First-principles data

* Ga5As2Bi3 (I-4m2): r2SCAN ΔH_f -0.1 eV per atom
* rhombohedral rubidium hexafluorobromate (R-3m), constrained to the CsBrF6 lattice: RS-DDH calculated smallest direct gap 7.362 eV
* monoclinic AlIrCa2O6 (C2/m): PBEsol (remark: doubtful) ΔH_f -2.3 eV per atom
* orthorhombic Ni4In (Immm), FM state: r2SCAN calculated band-gap energy 0.0 eV
* triclinic ZnMnF4 (P-1): PET-OMat-S (machine-learned potential) (remark: not the ground state) incompressibility 82 GPa
* monoclinic IrGeTe4 (P2/m): OFR2 (remark: doubtful: it includes the strain energy of another functional's geometry) ΔH_f -0.2 eV per atom
* SrTiN2O8 (C2/c), -3.6% biaxial strain in the (100) plane: CAM-B3LYP calculated band-gap energy 7.0 eV
* La2CrRu3P4 (P-4m2): HSE06 (remark: doubtful) net magnetization 0.3 Bohr magnetons per atom
* monoclinic TaRb3SeTe3 (Cm), Cm ordering, 47% unlike pairs: PBEsol average electron effective mass 0.97 m0
* tetragonal cadmium diarsenide (I4122), biaxially strained by -1% in the (110) plane: LDA volume 23 Å3/atom
* tetragonal Cd5OTe4 (I-4m2), uniaxial [001] strain of -2.4%: PBEsol volume 29 Å3/atom
* monoclinic Al6AgNiRh4 (C2/m): r2SCAN electronic density of states near the Fermi level (within about 0.4 eV) 0.383 states/eV per atom, Hill-averaged shear modulus G_H 59.59 GPa, aggregate Young's modulus Y (VRH) 161.4 GPa, Poisson's ratio ν_H in the Hill approximation 0.354, longitudinal sound speed in the polycrystalline material 5.893 km s⁻¹, polycrystalline transverse sound velocity 2.799 km s⁻¹